{"formula": "alpha-alumina", "sg": "R-3c, rhombohedral", "case": "point defect Al_i, charge state -2, total spin 1/2, approximate point group C3", "xc": "DD-PBE0 on HSE06 geometries", "remark": "the state is in doubt", "net spin on all the Al atoms [electrons]": 0.67, "net spin on all the O atoms [electrons]": 0.33}
{"formula": "wurtzite aluminum nitride", "case": "point defect C_i, q = +1, S = 1/2, approximate Cs symmetry", "xc": "HSE06 hybrid DFT", "net spin on all the Al atoms [electrons]": 0.16, "net spin on all the C atoms [electrons]": 0.27, "net spin on all the N atoms [electrons]": 0.57}
{"formula": "diamond cubic Si", "sg": "Fd-3m", "case": "Al on Si's site next to Zn on Si's site, charge 0, spin 1/2, about Cs symmetry", "xc": "r²SCAN on HSE06 geometries", "remark": "the cell is far too small for this state", "net spin on all the Al atoms [electrons]": 0.01, "net spin on all the Si atoms [electrons]": 0.92, "net spin on all the Zn atoms [electrons]": 0.07}